rVV10 run on Au3VY2 (R-3m, No. 166) finished: magnetic moment = 0.51 μB per atom